crystal & space group & system & method & remark & result & experiment \\
\hline
CdZn$_{7}$Te$_{8}$ & P3m1 & In$_\text{Zn}$ (site 5 of 7), 1/21 substitution & DSH & - & computed largest gap near E$_{F}$ 1.247 eV; computed ε(lowest unoccupied) − ε(highest occupied) 0.186 eV; maximum site-projected spin moment 0.237 μ_B & - \\
BaTeS$_{3}$ & Pnma & Sr$_\text{Ba}$, 1/8 substitution & r2SCAN & - & computed largest gap near E$_{F}$ 2.127 eV; computed ε(lowest unoccupied) − ε(highest occupied) 2.127 eV & - \\
ScAlO$_{3}$ perovskite & - & Cd$_\text{Sc}$, 1/8 substitution & HSE06 & - & computed largest gap near E$_{F}$ 5.885 eV; computed ε(lowest unoccupied) − ε(highest occupied) 0.276 eV; total spin moment m$_{s}$ of the cell 1 μ_B; maximum site-projected spin moment 0.315 μ_B & - \\
GaAl$_{3}$P$_{2}$As$_{2}$ & Amm2 & Sn$_\text{As}$, 1/8 substitution & DD-r²SCANH & doubtful & computed largest gap near E$_{F}$ 0.804 eV; total spin moment m$_{s}$ of the cell 0.000 μ_B; maximum site-projected spin moment 0.000 μ_B & - \\
Li$_{8}$PtO$_{6}$ & R$\bar{3}$ & Mn$_\text{Li}$ (12-fold site), x_Mn = 12.5% & HSE06 & - & computed largest gap near E$_{F}$ 3.373 eV; computed ε(lowest unoccupied) − ε(highest occupied) 3.373 eV; total spin moment m$_{s}$ of the cell 4 μ_B; maximum site-projected spin moment 3.372 μ_B & - \\
Ca$_{2}$SnGeSe$_{4}$ & P2/m & neutral v$_\text{Ge}$, supercell size: 32 atoms & HSE06 & - & computed largest gap near E$_{F}$ 1.661 eV; computed ε(lowest unoccupied) − ε(highest occupied) 0.000 eV & - \\
Mg$_{3}$Zn$_{4}$O$_{7}$ & Imm2 & - & RS-DDH & - & computed largest gap near E$_{F}$ 4.346 eV; computed ε(lowest unoccupied) − ε(highest occupied) 4.346 eV & - \\
Cd$_{5}$HgSe$_{4}$Te$_{2}$ & Cm & neutral Se$_\text{Te}$ (next to 4 Cd), supercell size: 36 atoms & r2SCAN & - & computed largest gap near E$_{F}$ 0.572 eV; computed ε(lowest unoccupied) − ε(highest occupied) 0.572 eV & - \\
In$_{6}$P$_{3}$As$_{2}$Sb & P1 & - & HSE06 & - & computed largest gap near E$_{F}$ 0.665 eV; computed ε(lowest unoccupied) − ε(highest occupied) 0.665 eV & - \\
Ga$_{3}$Al$_{3}$P$_{4}$As$_{2}$ & P3m1 & neutral v$_\text{P}$ (site 1 of 4), supercell size: 48 atoms & DD-RSH-CAM & doubtful & computed largest gap near E$_{F}$ 0.446 eV; total spin moment m$_{s}$ of the cell 0.500 μ_B; maximum site-projected spin moment 0.059 μ_B & - \\
Mo2RuSe4 & P-1 & Re substituting for Mo (site 1 of 2), 1 in 8 & HSE06 & - & computed largest gap near E$_{F}$ 0.777 eV; computed ε(lowest unoccupied) − ε(highest occupied) 0.000 eV & undoped Mo2RuSe4 (Chevrel phase, R-3): band gap = 1.3 eV \\
Cu2SnCl6 & R3 & - & HSE06+D3(BJ) & doubtful & computed largest gap near E$_{F}$ 2.408 eV & - \\
La$_{2}$SiO$_{5}$ & P2$_{1}$/c & Lu$_\text{La}$ (8-fold site), 1/8 substitution & HSE06 & - & computed largest gap near E$_{F}$ 6.186 eV; computed ε(lowest unoccupied) − ε(highest occupied) 6.186 eV & La2SiO5 (P21/c): optical gap = 4.94 eV (undoped, indirect Tauc plot, diffuse reflectance) \\
BaTiV$_{2}$O$_{8}$ & P$\bar{3}$m1 & S$_\text{O}$ (1-fold site), 1/24 substitution & M08-SO & - & computed largest gap near E$_{F}$ 5.777 eV; computed ε(lowest unoccupied) − ε(highest occupied) 5.777 eV & - \\
Lu$_{2}$ScAlO$_{6}$ & R3 & Hf$_\text{Sc}$, 1/4 substitution & BEEF-vdW & - & computed largest gap near E$_{F}$ 3.364 eV; computed ε(lowest unoccupied) − ε(highest occupied) 0.749 eV & - \\
CdAl4As4Se & R3m & Te substituting for As (site 1 of 4), 1 in 16 & PBEsol & - & computed largest gap near E$_{F}$ 1.341 eV; computed ε(lowest unoccupied) − ε(highest occupied) 0.000 eV & - \\